First-principles data

compound & space group & case & functional & result \\
\hline
rhombohedral SnZnGe$_2$O$_6$ & R3, No. 146 & R3-ordered, unlike-pair fraction 58% & HSE06 hybrid DFT & calculated band gap 1.77 eV \\
orthorhombic Ti$_3$VSiC$_2$ & Cmcm, No. 63 & - & HSE06 hybrid DFT & calculated band gap 0.00 eV \\
orthorhombic Ga$_4$AlInN$_6$ & Cmmm, No. 65 & -1.6% [001] uniaxial strain & GW (G0W0@r2SCAN) & calculated band gap 1.37 eV \\
tetragonal AgGaTe$_2$ & P-4m2, No. 115 & - & vdW-DF3-opt2 & shear modulus (VRH average) 13.92 GPa; Young's modulus (Voigt–Reuss–Hill average) 37.87 GPa; C11 63.58 GPa; C12 29.81 GPa; C13 39.64 GPa; C33 61.44 GPa \\
C4H8N2O2Se & P-1 & -0.5% biaxial strain in the (010) plane & PET-MAD-S 1.6+D3(BJ) (machine-learned potential) & mean atomic volume 9.6 Å³/atom \\
cubic K$_2$TaBr$_6$ & Fm-3m, No. 225 & - & HSE06 hybrid DFT & mean atomic volume 33.0 Å³/atom \\
PdIr2Si2 & P-3m1 & - & LDA (VWN) & electronic DOS in a window of about ±0.2 eV centered on the Fermi energy 0.553 states/eV per atom \\
C2H8ClN5O & P-1 & -3% uniaxial strain along [001] & rVV10 & energy difference ΔE with respect to the unstrained lattice 1.091 meV per atom; uniaxial stress (+ tensile, − compressive) -1.153 GPa \\